Simulation summary

Within r2SCAN, the (100) OsSbS surface in P21/c, No. 14 (S termination above Os) is found to have an outer atoms move out from slab middle (S) of -0.14 Å.